The reaction O-H* + PH3 → O-PH2* + H2 on SiOCH, modeled as methylated amorphous SiO2 with 2.8 Si-CH3 and 1.4 OH per nm² (supercell area 1.45 nm², p_gas = 10 Pa) was studied in transition-state theory on ωB97M-V//r2SCAN+rVV10 (remark: r2SCAN+rVV10 missed its lab check on sticking probabilities; one patch of a glass that a learned potential made; the slab may have a lower form), where its log10 of the net turnover frequency in s⁻¹ at 150 °C, neglecting competing reactions equals -31.5, its log10 of the net turnover frequency in s⁻¹ at 250 °C, neglecting competing reactions equals -25.2, its log10 of the net turnover frequency in s⁻¹ at 350 °C, neglecting competing reactions equals -21.0 and its log10 of the net turnover frequency in s⁻¹ at 450 °C, neglecting competing reactions equals -17.9.